Within r²SCAN, Fe4Co [I4/mmm, no. 139] is found to have a cell volume per atom of 11.5 Å³/atom.
Within r²SCAN+rVV10, AgBi2GaO5 [P-1, no. 2] is found to have a mass density of 7.98 g/cc, a decomposition energy ΔEd (compound minus competing phases) of 52 meV/atom and a cohesive energy per atom of 4.19 eV per atom.